## 4H-SiC [P63mc], S on C's site next to vanadium (V, which isn't a vacancy) on Si's site, 4H polytype, charge +3, C3v symmetry
RPBE at r2SCAN's lattice results
mean S–Si distance (defect S to 3 Si neighbours): 2.198 Å